DFT results

cubic FeCo(110)/rock-salt MgO(100) was studied in r²SCAN+rVV10 (remark: this method failed a lab check: work of separation), where its W_sep equals 0.964 J/m^2.